Calculated properties

Task: estimate the PBE result for HfZrGeTiO8 in I-4.
Answer: average volume per atom 11 Å3/atom

Q: What does PBE give for Hf2TiSiO8 in Cmm2?
A: The a-axis length is 6.545 Å, the unit-cell parameter b is 6.599 Å and the lattice parameter c is 6.093 Å.

Task: estimate the PET-OMAD-S (machine-learned potential) result for ordered Na0.5Li0.5H in P4/mmm.
Answer: average volume per atom 11 Å3/atom

Task: estimate the PBEsol result for a neutral P-on-Ga antisite (site 3 of 6) in Ga3PAs2 in P3m1 (36-atom cell).
Answer: mean outward displacement of first-shell atoms from the defect site 0.047 Å and maximum displacement of a host atom from its unrelaxed position 0.106 Å

Q: What does LDA give for O substituting for N (site 1 of 2) in Zr2TiN3 in Immm (16.7% O)?
A: The DOS near E_F (about ±0.4 eV) is 0.400 states/eV per atom.

Task: estimate the PBE+D3(BJ) result for a sheet of MoWS4 in C2/m (2 layers).
Answer: EA 4.1 eV

Q: What does PET-OMat-S (machine-learned potential) give for a neutral P vacancy (next to 6 In) in In2AlP3 in P-3m1 (24-atom cell, from the pure elements)?
A: The defect formation enthalpy ΔH_f is 0.0 eV.

Task: estimate the PET-OMat-S (machine-learned potential) result for neutral antisite Pd on the Ge sublattice (Pd_Ge) in PdNiGe in P4/nmm (24-atom cell, μ_i = μ_i(pure element)).
Answer: defect formation enthalpy ΔH_f 2.1 eV

Task: estimate the PBE result for a film, in (010) orientation, of IrPt (thickness ≈ 8 Å, Ag substituted for the outermost Ir).
Answer: vacuum work function 4.9 eV

Task: estimate the PET-OMat-S (machine-learned potential) result for the (0001) surface of D019 Ti3Sn in P63/mmc (4.8 Å film).
Answer: γ_surf 1.3 J/m2

Q: What does PET-OMAD-S (machine-learned potential) give for the (10-10) facet of WN (tungsten mononitride) in P63mc (thickness t = 7.5 Å)?
A: The γ_surf is 1.5 J/m2.

Q: What does PBEsol+D3(BJ) give for a neutral Se vacancy (site 2 of 5) in Cd6SSe5 in Cm (24-atom cell, from the pure elements) (remark: doubtful: it includes the strain energy of another functional's geometry)?
A: The defect formation enthalpy ΔH_f is 3.6 eV.